With DFT (PBEsol), we obtain for a neutral Cs vacancy in Cs2TaBr6 (Fm-3m) (36-atom cell, from the pure elements) a formation energy E_f of 2.42 eV.
With rVV10, we obtain for a neutral Ga-on-Pt antisite defect in Mg3Pt2PdGa3 (#157) (27-atom cell, from the pure elements) (remark: doubtful: it includes the strain energy of another functional's geometry) a formation energy E_f of 1.82 eV.
With hybrid DFT (HSE06), we obtain for a neutral Sc vacancy (next to 1 Au, 3 S and 2 Se) in Sc4AuSeS2 (#10) (32-atom cell, from the pure elements) (remark: doubtful: it includes the strain energy of another functional's geometry) a formation energy E_f of 1.28 eV.
Calculations on a neutral Mo vacancy in HfZrMoN3 (#187) (48-atom cell, from the pure elements) with vdW-DF-cx (remark: doubtful: it includes the strain energy of another functional's geometry) yield a formation energy E_f of 0.77 eV.
With hybrid DFT (HSE06), we obtain for a neutral N-on-Ga antisite (site 2 of 3) in InGa5Al2N8 (C222) (32-atom cell, from the pure elements) (remark: doubtful: it includes the strain energy of another functional's geometry) a formation energy E_f of 7.73 eV.
With optPBE-vdW, we obtain for the neutral As self-interstitial in Ga2Al2BAs5 (#160) (40-atom cell, from the pure elements) (remark: doubtful: it includes the strain energy of another functional's geometry) a formation energy E_f of 1.73 eV.
Calculations on a neutral Si vacancy (site 3 of 7) in Ge5Si7 (#6) (24-atom cell, Si-rich) with DFT (PBEsol) yield a formation energy E_f of 2.45 eV.
With SG4, we obtain for a neutral Au interstitial in K4AgAuP2 (C2/m) (32-atom cell, from the pure elements) (remark: doubtful) a formation energy E_f of 1.47 eV.
Calculations on a neutral Ni-on-Ir antisite defect (8-fold site) in Ir2RhNiAl4 (#99) (32-atom cell, from the pure elements) with DFT (r2SCAN) yield a formation energy E_f of 0.92 eV.
With rev-vdW-DF2, we obtain for a neutral Au vacancy in Y3AuAl3Si2 (P31m) (54-atom cell, from the pure elements) (remark: doubtful: it includes the strain energy of another functional's geometry) a formation energy E_f of 1.29 eV.
With hybrid DFT (HSE06), we obtain for a neutral Al-on-Ag antisite defect in TiAgAl2 (#119) (36-atom cell, from the pure elements) (remark: doubtful: it includes the strain energy of another functional's geometry) a formation energy E_f of -1.28 eV.
With r²SCAN+rVV10, we obtain for a neutral Cu vacancy (next to 8 Cu and 2 Ni) in LaNiCu11 (P-1) (26-atom cell, from the pure elements) a formation energy E_f of 1.31 eV.
With DFT (PBEsol), we obtain for the neutral Ag self-interstitial in AgCuF6 (#149) (24-atom cell, from the pure elements) a formation energy E_f of -0.67 eV.
With DFT (r2SCAN), we obtain for a neutral Cu vacancy in CoNi2CuAl4 (P4mm) (32-atom cell, from the pure elements) (remark: doubtful) a formation energy E_f of 0.61 eV.
Calculations on a neutral Au vacancy in BaGdAuSe3 (#63) (36-atom cell, from the pure elements) with DFT (PBEsol) yield a formation energy E_f of 0.63 eV.
Calculations on a neutral S vacancy (site 1 of 5) in Pb5ZnS5Te (#1) (24-atom cell, from the pure elements) with DFT (PBEsol) yield a formation energy E_f of 1.97 eV.
Calculations on a neutral interstitial Cu atom in ordered Si0.5Ge0.25Sn0.25 (#1) (32-atom cell, from the pure elements) with BEEF-vdW (remark: doubtful: it includes the strain energy of another functional's geometry) yield a formation energy E_f of 1.08 eV.
Calculations on a neutral Au-on-Sr antisite defect (14-fold site) in Sr4Au2N (#139) (35-atom cell, from the pure elements) with DFT (PBEsol) yield a formation energy E_f of 0.73 eV.
With PET-OMat-S+D3(BJ) (machine-learned potential), we obtain for a neutral S vacancy (4-fold site) in CaSn2S5 (#59) (32-atom cell, from the pure elements) a formation energy E_f of 1.74 eV.
With r²SCAN+D3(BJ)-ATM, we obtain for a neutral Ga vacancy (site 4 of 4) in Ga8NP7 (#146) (32-atom cell, from the pure elements) a formation energy E_f of 4.16 eV.
Calculations on a neutral Bi vacancy in CoCuSnBi (#156) (36-atom cell, from the pure elements) with hybrid DFT (HSE06) (remark: doubtful: it includes the strain energy of another functional's geometry) yield a formation energy E_f of 2.38 eV.
With OFR2, we obtain for the neutral Pd self-interstitial in NiAs-type PdTe (32-atom cell, Te-rich) (remark: doubtful: it includes the strain energy of another functional's geometry) a formation energy E_f of 1.24 eV.
With PET-MAD-S 1.6 (machine-learned potential), we obtain for a neutral As-on-Ga antisite defect (site 1 of 2) in In2Ga2N3As (#8) (32-atom cell, from the pure elements) a formation energy E_f of 3.24 eV.
Calculations on a neutral Sc-on-Y antisite defect in YScGe2 (#26) (32-atom cell, from the pure elements) with hybrid DFT (HSE06) (remark: doubtful: it includes the strain energy of another functional's geometry) yield a formation energy E_f of 0.20 eV.